Simulation summary

triclinic ordered Al0.2In0.8P0.8Sb0.2 in P1 / r²SCAN / enthalpy of formation: -0.39 eV/atom
orthorhombic ordered Mg0.25Cd0.25Zn0.5S in Amm2 / vdW-DF-cx (remark: doubtful: it includes the strain energy of another functional's geometry) / enthalpy of formation: -0.97 eV/atom
monoclinic In2Al2NAs3 in Cm / HSE / enthalpy of formation: -0.30 eV/atom
trigonal ordered Si0.5Ge0.25Sn0.25 in P3m1 / DFT-LDA / enthalpy of formation: 0.11 eV/atom
Ta3Sb in Pm-3n / PET-MAD-S 1.6 (machine-learned potential) / enthalpy of formation: -0.17 eV/atom
In5Ge in Cmmm / GGA-PBEsol / enthalpy of formation: 0.07 eV/atom
Bi4S3OCl4 in P3m1 / BEEF-vdW / enthalpy of formation: -0.83 eV/atom
trigonal ordered W1.5Mo1.5AlC2 in P3m1 / GGA-PBEsol / enthalpy of formation: 0.00 eV/atom
rhombohedral Zn3GaAlS6 in R3m / r²SCAN / enthalpy of formation: -0.94 eV/atom
trigonal In2Ga3AlSb6 in P3m1 / DFT-LDA (remark: doubtful: it includes the strain energy of another functional's geometry) / enthalpy of formation: -0.07 eV/atom
hexagonal ordered W0.8Mo0.2N in P-6m2 / MACE-MPA-0 (machine-learned potential) / enthalpy of formation: -0.29 eV/atom
tetragonal La4Ga2N in I4/mmm / r²SCAN / enthalpy of formation: -0.80 eV/atom
orthorhombic KMg3ZnPAs2 in Pmm2 / DFT-LDA / enthalpy of formation: -0.56 eV/atom
RePt5 in Cmmm / r²SCAN / enthalpy of formation: -0.03 eV/atom
orthorhombic ordered Ba3Sr0.5Ca1.5Mg in Imm2 / GGA-PBEsol / enthalpy of formation: 0.03 eV/atom
SrYGa in P4/nmm / GGA-PBEsol / enthalpy of formation: -0.37 eV/atom
rhombohedral ordered Ga0.25Al0.75As0.75Sb0.25 in R3m / optPBE-vdW / enthalpy of formation: -0.40 eV/atom
monoclinic ordered In0.75Ga0.25Se0.5S0.5 in Cm / HSE06+D3(BJ) / enthalpy of formation: -0.65 eV/atom
Cs2K3NaH4Cl2 in C2 / GGA-PBEsol / enthalpy of formation: -0.77 eV/atom
PtIr2CuAl4 in P4mm / DFT-LDA (remark: doubtful: it includes the strain energy of another functional's geometry) / enthalpy of formation: -0.78 eV/atom
LuScTa2O8 in C2 / DFT-LDA (remark: doubtful: it includes the strain energy of another functional's geometry) / enthalpy of formation: -3.58 eV/atom
trigonal ordered In0.5Al0.5MoO4 in P-3m1 / r²SCAN / enthalpy of formation: -2.21 eV/atom
tetragonal ordered Na0.5Li0.5ScTe2 in I-4 / r²SCAN+D3(BJ) / enthalpy of formation: -1.18 eV/atom
Sr2SiO4 in I4/mmm / SevenNet-l3i5 (machine-learned potential) / enthalpy of formation: -2.78 eV/atom [measured: Sr2SiO4 (phase not stated): formation enthalpy = -2304.5 kJ/mol (298 K)]
SrSnSe2 in Cm / RPA@r²SCAN / enthalpy of formation: -1.39 eV/atom
Sn3PbSe2Te2 in Fmm2 / rMS-RPBEl / enthalpy of formation: -0.30 eV/atom
MnFe2Rh in I4/mmm / DFT-LDA (remark: doubtful: it includes the strain energy of another functional's geometry) / enthalpy of formation: 0.08 eV/atom
tetragonal NbSi2C3 in I-4m2 / GGA-PBEsol / enthalpy of formation: 0.10 eV/atom
ScMoSnN in P-6m2 / GGA-PBEsol / enthalpy of formation: -0.84 eV/atom
YScIn2N4 in R3m / r²SCAN / enthalpy of formation: -1.01 eV/atom
trigonal K3H2Br in P-3m1 / rSCAN / enthalpy of formation: -0.83 eV/atom
orthorhombic ordered Cd0.2Hg0.2Zn0.6S in Imm2 / PET-OMAD-S (machine-learned potential) / enthalpy of formation: -0.65 eV/atom